{"formula": "Ga2AlSb3(100) surface", "sg": "Imm2", "case": "slab thickness = 6.6 Å", "xc": "CHGNet 0.3.0 (machine-learned potential)", "surface energy [J/m²]": 0.27}
{"formula": "Ga2AlAs2Sb", "sg": "P3m1", "case": "Te_As (next to 3 Al and 1 Ga), 1 in every 8 substituted", "xc": "DFT (r2SCAN)", "lattice constant a [Å]": 4.173, "lattice constant c [Å]": 10.18, "mean distance from the doped site to its 4 nearest neighbours [Å]": 2.748, "change in volume per atom [%]": 3.275}